DFT results

Q: What does r2SCAN with independent particles and HSE06's gap, where absorption reaches 1 per μm give for CaMg₂N₂ [P3̄m1] (gap: HSE06, wavelength: 589, thickness: 500)?
A: The photon energy at α = 1 × 10⁴ cm⁻¹ is 3.31 eV.

Task: estimate the r2SCAN+U with independent particles and HSE06's gap, where absorption reaches 1 per μm result for MgMo₂O₄ [Fd3̄m] (gap: HSE06, wavelength: 589, thickness: 500).
Answer: photon energy at α = 1 × 10⁴ cm⁻¹ 3.00 eV